DFT results

formula & space group & system & method & remark & result \\
\hline
wurtzite ZnO co-doped with Li (8.33% of cation sites) and Y (8.33% of cation sites) & - & zero pressure, one Zn$_{40}$Li$_{4}$Y$_{4}$O$_{48}$ SQS & PBEsol & not checked against measurements & static dielectric constant in the c-plane, strain-clamped 9.96; static k value along c at fixed strain 12.71 \\
amorphous phase of In-Ga-Zn-O with 2:1:1 cation stoichiometry & - & O atom (bonded to 1 In and 1 Ga at 1.81 to 2.08 Å), quenched structure 8, no defects & r2SCAN & such values missed their lab check; a learned potential made the glass; the sign means little, as η is near 1 & oxygen-17 quadrupolar coupling C_Q 4.15 MHz; asymmetry parameter η of the electric field gradient tensor 1 \\
AuAl$_{2}$ & Fm-3m & free-standing [100] NW (diameter 0.96 nm), wire stoichiometry Al$_{16}$Au$_{8}$, 24 atoms in the 1D unit cell & PBEsol on rescaled r2SCAN geometries & - & Fermi-level DOS per atom 0.333 states/(eV atom) \\
Fe adatom on a freestanding 2H-MoTe$_{2}$ monolayer & - & - & rev-vdW-DF2 & the same atoms are lower as another defect; such values missed their lab check & donor level (+/0) above E$_{v}$ 0.22 eV; donor ionization energy (+/0) 0.88 eV; ε(+1/0) − E$_{vac}$ -4.86 eV; acceptor ionization energy (0/-) 1.27 eV; acceptor level (0/-) below E$_{c}$ -0.16 eV; ε(0/-1) − E$_{vac}$ -3.81 eV \\